First-principles data

[PBEsol at r2SCAN's lattice] cubic yttrium oxide (#206), Si–F defect pair (SiY–FO), C1-symmetric defect with net charge -2 (remark: the structure may be metastable in r2SCAN): interatomic distance d_Si–O from the defect Si, averaged over 2 adjacent O atoms = 1.791 Å, interatomic distance d_F–Y from the defect F, averaged over 2 adjacent Y atoms = 2.203 Å